crystal; symmetry; case; theory; result
BaInGeH; P3m1; -; HSE06; calculated bandgap 0.82 eV
Ba2CaZn3O3S3; R3; -4.5% equibiaxial strain in (0001); DD-r²SCANH; calculated bandgap 4.81 eV
Li2SnI4; C2/m; -; PBEsol; calculated bandgap 1.83 eV
AlP; P42/mnm; -; HSE06; lowest optical phonon frequency at Γ (imaginary shown as negative) 53.64 cm⁻¹